Simulation summary

Calculations on C2H6N2O (space group P212121, orthorhombic) with HSE06 hybrid DFT yield a computed min. direct gap of 6.08 eV and a computed band-gap energy (incl. SOC) of 6.07 eV.

With r2SCAN+rVV10, we obtain for CuC10N2H6I4Cl2 (space group P-1, triclinic) a computed min. direct gap of 1.53 eV and a computed band-gap energy (incl. SOC) of 1.31 eV.

With r2SCAN meta-GGA, we obtain for potassium metagallate (KGaO2) (space group Pbca, orthorhombic) a computed min. direct gap of 3.92 eV.

With HSE06 hybrid DFT, we obtain for InO4Rb2Rh (space group P-3m1, trigonal) a computed min. direct gap of 3.12 eV and a computed band-gap energy (incl. SOC) of 3.11 eV.

As measured, BeS (F-43m) has a band gap of 5.5 eV. Calculations on beryllium sulfide (BeS) (space group R3m, rhombohedral) with HSE06 hybrid DFT yield a computed min. direct gap of 5.22 eV and a computed band-gap energy (incl. SOC) of 4.07 eV.

Calculations on alpha-sodium aluminum hexahydride with GW (G₀W₀@r2SCAN) yield a computed min. direct gap of 5.75 eV, a Z(VBM) of 0.79 and a Z_CBM of 0.83.

Calculations on Cs2RbMoBr6 (space group Fm-3m) with HSE06 hybrid DFT yield a computed min. direct gap of 3.53 eV.

Calculations on CoF6LiNi (space group P42nm, tetragonal) with HSE06 hybrid DFT yield a computed min. direct gap of 3.07 eV.